First-principles data

crystal & space group & system & theory & remark & result \\
\hline
Ba$_{12}$FeSi$_3$S$_{20}$ & Pm & (0 1 0) face, 2 Ba termination above 2 S and, on the other side, 2 Ba termination above S & r2SCAN+rVV10 & - & γ$_{avg}$ 0.58 J m⁻²; average tensile surface stress (τ$_{11}$ + τ$_{22}$)/2 0.3 N/m \\
diamond cubic Si & Fd-3m & Zn on Si's site next to interstitial Si & hybrid DFT (HSE06) & Zn_Si–Si_i(+2) has rearranged away from the named sites; shallow levels aren't counted & highest stable q 2 e \\
SrSb$_2$ & P2$_1$/m & Sb/Sr site exchange, charge: 0 & r2SCAN+rVV10 & - & formation energy of a close antisite pair 2.34 eV \\
wurtzite-derived Mg$_2$PN$_3$ & - & (0 1 0) face, N termination above Mg$_2$P, from the bulk band edges & hybrid DFT (HSE06) & - & CBM depth below vacuum 0.38 eV \\